Calculated properties

ordered PtS₀.₂₅Se₁.₇₅ (space group Pm) by r2SCAN meta-GGA (remark: doubtful: it includes the strain energy of another functional's geometry) -> formation energy -0.42 eV per atom